{"formula": "B2 RhAl", "sg": "Pm-3m", "xc": "r²SCAN", "N(E) within ~0.2 eV of E_F [states/eV per atom]": 0.261, "⟨v_F⟩ [10⁵ m/s]": 5.894}
{"formula": "TiHfAl4O10", "sg": "Amm2", "case": "biaxial ε_∥ = -1.2%, (001) plane", "xc": "r²SCAN", "atomic volume [Å³ per atom]": 10.4}